Computed values

Compound & Space group & System & Theory & Result & experiment \\
\hline
Au2HPS4 & P1 & fixed Ag2HPS4 cell & r2SCAN & static dielectric constant 9 & - \\
rhombohedral tungsten(IV) sulfide & - & - & HSE06+D3 & computed min. direct gap 2.427 eV & smallest direct gap 2.06 eV (3R, 77 K, A exciton transition energy, exciton binding not added) \\
Al4NP2As & Pm & - & r2SCAN & volume 18 Å3/atom & - \\
Cs4TlBr5 & I4 & (001) biaxial strain, ε∥ = +1%, ε⊥ = 0 & r2SCAN & average nearest-neighbor distance 3.460 Å; shortest center-to-vertex distance in the Cs coordination polyhedron 3.616 Å; distance from cesium to the furthest atom in its first coordination sphere 3.768 Å & - \\
Li2AgAl & F-43m & - & rev-vdW-DF2 & average DOS within approximately ±0.2 eV of the Fermi level 0.328 states/eV per atom; mean Fermi velocity ⟨vF⟩ 9.901 10⁵ m/s & - \\
NbVF6 & I4/mmm & uniaxial strain ε = +1% along [110] & AM05 & net magnetization 0.0 Bohr magnetons per atom & - \\
Ba2BeN2 & I4/mmm & -1.5% uniaxial strain along [100] & PBEsol+D3(BJ) & volume 19 Å3/atom & - \\
Al7As2Sb5 & R3m & uniaxial ε_[11-20] = +2%, ε⊥ = 0 & r2SCAN & computed min. direct gap 0.636 eV & - \\